Simulation summary

According to GAM, AgPd5Se (P4/mmm, tetragonal) has a volume of 17 Å³/atom.
At the rVV10 level, ZrNbS2Te2 (Cm, monoclinic) shows a mean density of states in a window of roughly ±0.2 eV centred on E_F of 0.533 states/eV per atom, a G_H of 20.31 GPa, a polycrystalline Young's modulus (Hill) of 50.96 GPa and a ν (Hill average) of 0.254.
According to r2SCAN, GaIrTiMg (F-43m, cubic) has a D_calc of 9.304 g/cm^3, an average nearest-neighbour interatomic distance of 2.685 Å, a lattice constant a of 6.202 Å and a ⟨d⟩ from the Ga site to its 8 NNs of 2.685 Å.
According to GFN1-xTB (tight binding), AlGa4InP6 (P3m1, trigonal) has an elastic tensor component C44 of 32.54 GPa, a ν (Hill average) of 0.278, a Vickers hardness predicted by an empirical model of 5.554 GPa, an aggregate compressional wave velocity V_P of 5.694 km s⁻¹, a speed of sound (shear waves, polycrystal) of 3.155 km s⁻¹ and a θ_D from elastic constants of 369.5 K.
At the PBEsol level, ordered Ga0.5Al0.5P (P21/m, monoclinic) shows a speed of sound (shear waves, polycrystal) of 3.832 km s⁻¹ and a θ_D from elastic constants of 462.4 K.
At the BEEF-vdW level, ZrHfCa2P4 (P2/m, monoclinic) shows a mean density of states in a window of roughly ±0.2 eV centred on E_F of 0.123 states/eV per atom.
At the HSE06 level, wolframite-type InVO4 (P2/c) (+0.75% biaxial strain in the (100) plane) shows a calculated VBM–CBM gap of 3.0 eV.
At the vdW-DF-C09 level, Co2N (dicobalt nitride) (Pnnm, orthorhombic) (+5.4% shear, axes [001] and [100]) shows a softest optical mode frequency at q = 0 (negative if unstable) of 106.7 cm⁻¹.
According to PET-OMat-S (machine-learned potential), Ga3Cu2La (P6/mmm, hexagonal) (-1.6% (10-10) biaxial strain) has a softest optical mode frequency at q = 0 (negative if unstable) of 73.26 cm⁻¹.
According to r2SCAN, MoSiB4 (P6/mmm, hexagonal) (cell parameters taken from MoAlB4) has an average nearest-neighbour interatomic distance of 1.944 Å and a ⟨d⟩ from the Si site to its 12 NNs of 2.388 Å.
According to PBEsol, NbTa3As4S4 (Pm, monoclinic) has a θ_D from elastic constants of 316.2 K.
At the PBEsol level, ordered In0.5Al0.5Sb (P2/m, monoclinic) shows a softest optical mode frequency at q = 0 (negative if unstable) of 40.13 cm⁻¹.
At the MS-B86bl level, W2TiMoTe8 (Pmm2) shows a calculated VBM–CBM gap of 0.0 eV.
According to r2SCAN, VCaSb2 (R3m, rhombohedral) has a calculated VBM–CBM gap of 0.0 eV.
According to r2SCAN, GaZnScGe (Pmmm, orthorhombic) has a volume of 17 Å³/atom.
According to MS2, ordered IrIn0.5Al0.5 (P4/mmm, tetragonal) has a mean density of states in a window of roughly ±0.2 eV centred on E_F of 0.327 states/eV per atom and a Fermi-surface average of v_F of 7.227 10⁵ m/s.
According to r2SCAN+rVV10, Pt2MnMgSr (I-4m2, tetragonal) (remark: not the ground state; doubtful: it includes the strain energy of another functional's geometry) has a ΔH_f of -0.8 eV/atom.
At the PET-OMat-S (machine-learned potential) level, Cu3RhHf2 (P4mm, tetragonal) (P = 8 GPa) shows a volume of 15 Å³/atom.
At the SevenNet-l3i5 (machine-learned potential) level, Ga2Sb (P63/mmc, hexagonal) shows a ΔH_f of 0.1 eV/atom.
At the r2SCAN level, BeGePAs (I212121) shows a hole effective mass m_h* harmonically averaged over directions of 0.240 m_e and a highest zone-center phonon frequency of the computed cell of 569.4 cm⁻¹.
According to PBEsol, Sr4GeTeI2 (P2/m) (+1.5% uniaxial strain along [100]) (remark: without LO-TO splitting) has a highest-frequency Γ mode without LO–TO splitting of 160 cm⁻¹.
At the PBEsol+D3(BJ) level, In2BiGaS6 (Cm, monoclinic) shows a ΔH_f of -0.6 eV/atom.
According to r2SCAN, ordered Al0.5Ga1.5Te3 (P1, triclinic) has a bulk modulus of 26 GPa.
At the LDA level, Pt3NbSe2Te6 (P3m1) shows a ΔH_f of -0.2 eV/atom.